Simulation summary

Mo(PhEt)2 adsorbed on Mo(321) precovered with 7.8 O per nm², 1.67 nm² cell, PhEt: ethylbenzene | rev-vdW-DF2 (remark: a pose with a barely broken bond is lower; an adsorbate's ring lies on the surface, and has nearly left its metal; an adsorbed state may be short-lived) | net Bader charge of the adsorbate: -0.63 e | work function shift upon adsorption: -0.83 eV | highest harmonic wavenumber of the adsorbate: 3107 cm⁻¹
monoclinic ZrO2 (space group P21/c), Mn on Zr's site, charge -2, spin 5/2, about C1 symmetry, nucleus: O with 3 Zr at 2.10 to 2.19 Å and 1 Mn at 2.45 Å, 2.45 Å from the atom with the most spin | HSE | isotropic ¹⁷O hyperfine constant A$_{iso}$: -4.70 MHz | electron–nuclear dipolar coupling constant T for ¹⁷O (A∥ = A$_{iso}$ + 2T): -1.05 MHz | electric quadrupole interaction constant eQV_zz/h of O-17: 1.45 MHz | η$_{Q}$: 0.49 | Voronoi spin population of the atom: 0.029 electrons | l = 0 projected spin population in the atom's PAW sphere: 0.003 electrons
isolated cobalt adatom on the (111) surface of aluminum subjected to 3% tensile biaxial strain | transition-state theory on RPBE (remark: not checked against measurements; the adatom is metastable, as it's lower once it enters or rearranges the surface; it's partly embedded in the top layer; the prefactor is assumed, and may be tenfold off; only a scale, as the barrier is under 3 kT) | Γ$_{ex}$ per path for adatom exchange with a surface atom at 25 °C: 6.2e+12 s⁻¹ | Γ$_{ex}$ per path for adatom exchange with a surface atom at 100 °C: 7.8e+12 s⁻¹ | Γ$_{ex}$ per path for adatom exchange with a surface atom at 250 °C: 1.1e+13 s⁻¹ | Γ$_{ex}$ per path for adatom exchange with a surface atom at 400 °C: 1.4e+13 s⁻¹
InN (P63mc) with Se on 1.39% of the N sites (4.5×10²⁰ cm⁻³), periodic array of neutral dopants, at the undoped r2SCAN lattice, no spin-orbit coupling | r²SCAN (remark: not checked against measurements) | Fermi energy above the conduction band edge for jellium doping of the pure host to the same electron density: 1.255 eV
non-crystalline In–Ga–Zn oxide with [In]:[Ga]:[Zn] = 1:4:1, O atom (bonded to 2 In and 1 Ga; 3.26 Å from the defect) at interstitial H (charge -1; as a hydroxyl; nearest metals Ga at 2.4 Å, Zn at 2.4 Å, Ga at 2.5 Å, Ga at 2.5 Å and In at 2.8 Å) | HSE06 on r2SCAN geometries (remark: such values missed their lab check; a learned potential made the glass; metals trap two of the electrons, and in HSE06 such forms are almost never as stable as charge +1) | ¹⁷O quadrupolar coupling constant C_Q: 4.98 MHz
a single Zn adatom on monolayer MoSe2 | transition-state theory on r2SCAN+rVV10 (remark: this method missed its lab check on barriers; only a scale, as the barrier is under 3 kT) | Γ$_{hop}$ per path in the easiest direction at 25 °C: 3.4e+11 s⁻¹ | Γ$_{hop}$ per path in the easiest direction at 100 °C: 4.1e+11 s⁻¹ | Γ$_{hop}$ per path in the easiest direction at 250 °C: 5.1e+11 s⁻¹ | Γ$_{hop}$ per path in the easiest direction at 400 °C: 5.7e+11 s⁻¹
amorphous In-Ga oxide (In:Ga = 2:1), O atom (neighbours In at 2.14 Å (which has 3 O), In at 2.18 Å (5 O), In at 2.19 Å (6 O), In at 2.39 Å (6 O); 2.81 Å from the defect) at an O vacancy holding one H (charge 0; as H on metal; the missing O was bonded to 2 In and 2 Ga; nearest metals Ga at 1.9 Å, Ga at 2.1 Å, In at 2.2 Å, In at 2.6 Å and Ga at 3.4 Å) | LAK on r2SCAN geometries (remark: a learned potential made the glass; the structure isn't a minimum in HSE06; it may ionize in a larger cell; this form is never the stable one in HSE06) | site-projected s spin magnetisation (PAW sphere): 0.010 electrons | p component of the local spin magnetization in the PAW sphere: 0.080 electrons
amorphous SiO$_{2}$ with 4.1 × 10¹⁴ OH groups/cm², reaction O-H* + SiI4 → O-SiI3* + HI (first ligand exchange), 1.45 nm² cell | r2SCAN+rVV10 (remark: one patch of a glass that a learned potential made) | new Si-O bond length in the product: 1.65 Å | new H-O bond length in the product: 0.97 Å
non-crystalline In–Ga–Zn oxide with [In]:[Ga]:[Zn] = 2:1:3, O atom (neighbours Ga at 1.88 Å (which has 4 O), Zn at 2.00 Å (4 O), In at 2.14 Å (5 O), In at 2.38 Å (6 O)), defect-free, quenched sample 7 | HSE06 ΔSCF on r2SCAN geometries (remark: not checked against measurements; a learned potential made the glass) | O 1s core-level shift (CLS) from the mean O binding energy in the pristine film: 0.32 eV
HBr-treated TiO$_{2}$ anatase (001) (bare before treatment, 1.6 HBr/nm² adsorbed), 1.28 nm² cell | r2SCAN+rVV10 (remark: a rebuilt layer, which a real surface needn't reach; the starting surface has a lower form) | Q$_{Bader}$ (mean) of added H bound to 1 O: 0.62 e | d_H-O (avg.), added H bound to 1 O: 0.974 Å
bilayer of H-WSeTe (Te-W-Se from the bottom) on H-WSeTe (Se-W-Te from the bottom) midway between AbA BcB and AbA CaC stacking, sites lettered from the bottom, anions in capitals | DFT-LDA (remark: not checked against measurements) | total energy referenced to the AbA BcB-stacked structure: 18.86 meV per unit cell | interlayer distance between facing atomic planes: 3.628 Å
single interstitial Ag atom in a-Ni$_{55}$W$_{45}$, relaxed from the largest voids, mean over sites | r²SCAN (remark: not checked against measurements; a learned potential made the glass) | E$_{sol}$ vs. bulk Ag: 1.58 eV
zinc-blende indium phosphide, Sc substitutional on In next to a vacancy on the In sublattice, in the lowest form on its migration path | GGA-PBEsol (remark: a rival form or path lies close; the same calculation in r2SCAN missed its lab check) | P$_{min}$ (q = -3, E$_{F}$ at VBM), lowest principal value of the elastic dipole tensor P$_{ij}$ (P > 0 for expansion): -11.9 eV | P$_{2}$ (principal elastic dipole components ordered P$_{1}$ ≤ P$_{2}$ ≤ P$_{3}$, positive = expansive), q = -3, E$_{F}$ = E$_{VBM}$: -10.8 eV | P$_{1}$ in the -3 charge state for E$_{F}$ = E$_{v}$ (elastic dipole principal values ordered P$_{1}$ ≥ P$_{2}$ ≥ P$_{3}$, positive for dilatation of the crystal): -10.3 eV
WN (space group Pm-3m), Re on W's site | r²SCAN (remark: not checked against measurements) | heat of solution of rhenium (references: bulk Re and bulk W): 0.72 eV
inward diffusion of F at the Si/Ti-terminated C54-TiSi2(131) surface, axes a < b < c, the most weakly bound atom of an adsorbed layer of 9.5 F atoms/nm² (7 per cell), with the others left on the surface, from its most stable site up to 2.15 Å deep to that 2.15 to 4.3 Å deep | RPBE on rescaled rev-vdW-DF2 geometries (remark: not checked against measurements; metastable, as a structure with a displaced host atom lies over 1 eV lower; the saddle leads to a state with a displaced host atom; not the effective barrier, as the route passes a lower minimum that would trap the atom) | E$_{TS}$ − E$_{IS}$ without zero-point energy: 0.84 eV
O_i close to the Ge(001)–GeO$_{2}$ boundary, 1.2 Å into the Ge from interface 1, bonded to 2 Ge at charge 0, bonded to 2 Ge at charge -2, Fermi level at the VBM of Ge, against O2 molecules | HSE (remark: one site in one model; not converged with the cell's size; not checked against measurements) | defect formation energy E$_{f}$ for q = 0: -2.11 eV
INT1 of neutral hydrolysis of the Si-N bond in the Si₃N₄ cluster model SiF$_{3}$-NHSiH$_{3}$ in water, 4 further explicit waters, in pure water, associative path; at this point: adduct | ωB97M-V/SMD//B3LYP-D4 | Wiberg bond index of the Si–N bond to the leaving group: 0.76 | IAO partial charge of the central Si: 1.98 e | IAO partial charge of the leaving nitrogen atom: -1.19 e | WBI of the newly formed Si–O bond: 0.55
zinc-blende gallium arsenide, O substitutional on As, net spin 1 μB at charge 0 and 0 μB at charge -1 | r²SCAN (remark: one charge is never the lowest (negative U); one vibration describes it poorly; from an extrapolated curve; such values missed their lab check) | Huang–Rhys factor in charge state 0, starting from the geometry of charge state -1: 59
the reaction SiCH3* → CH3* + Si* on Co/Si-terminated CoSi(100) precovered with 6.8 N per nm², 1.17 nm² cell | optB88-vdW//rev-vdW-DF2 (remark: the same calculation in rev-vdW-DF2 missed its lab check on clean surfaces' barriers; the layer has a lower arrangement that the search missed; the surface itself rearranges; counts from the reactant's rearranged layer; may include a further rebuilding of the surface) | difference in gas-referenced transition-state energy between the covered and clean surfaces (covered − clean): 0.07 eV
Au(111)/w-Zn$_{0.67}$Mg$_{0.33}$O(0001)/Au(111) capacitor in short circuit, 8 cation planes thick, ordered alloy with zigzag chains of the rarer cation, fcc Au strained to fit the film, abrupt single-domain model | r2SCAN+rVV10 (remark: not checked against measurements) | mean bulk cation–anion polar displacement along the out-of-plane direction: 0.61 Å
Si(100)-(2×1):H (one H per dimer atom), reaction Si-H* + SiH2Me2 → Si-SiHMe2* + H2 (ligand exchange on a hydrogen-ended surface), 1.18 nm² cell | transition-state theory on HSE06-D3(BJ)//r2SCAN+rVV10 with a ωB97M-V cluster correction (remark: not checked against measurements) | log10(k/s⁻¹) from the adsorbed state at 300 °C: -8.8 | log10(k/s⁻¹) from the adsorbed state at 400 °C: -5.6
polar orthorhombic (Pca21) Hf0.5Zr0.5O2 with Er on 6.25% of the cation sites and compensating vacancies on 1.56% of the O sites, clamped to the polar phase's (001) plane at 0% biaxial strain, in its own lowest orientation, one quasi-random Hf15Zr15Er2O63 cell | HSE06 on r2SCAN+rVV10 geometries (remark: not checked against measurements) | ΔE relative to the polar Pca2_1 film: 0.0 meV per formula unit
a shorted capacitor of wurtzite Al0.67Sc0.33N (0001) between W(110) electrodes, 8 cation planes thick, ordered alloy with zigzag chains of the rarer cation, bcc W strained to fit the film, abrupt single-domain model, with 2/3 N added for each outermost cation at its top interface, polarized toward the top interface | r2SCAN+rVV10 (remark: not checked against measurements) | top-contact Schottky barrier for electrons minus that of the stoichiometric contact: 0.53 eV
Rh(100) with adsorbed CHCHCHCHCHCO | rev-vdW-DF2 | net Bader charge of the adsorbate: -0.86 e | adsorption-induced work function shift Δφ for a surface area of 1.16 nm² per adsorbate: -0.64 eV | highest harmonic wavenumber of the adsorbate: 3036 cm⁻¹